Computed values

When La2O2(SeO3) (Pc) is calculated with r2SCAN, the density is 5.35 g/cm³.
When AlTi2Si2 (P4/mbm, #127) is calculated with r2SCAN, the density is 4.01 g/cm³.
We ran r2SCAN on GaPd3Sc (Cmcm, #63) (remark: elastically unstable) and found that its density is 9.19 g/cm³.
We ran r2SCAN on Zn3Pd4 (R-3, #148) (remark: elastically unstable) and found that its density is 10.5 g/cm³.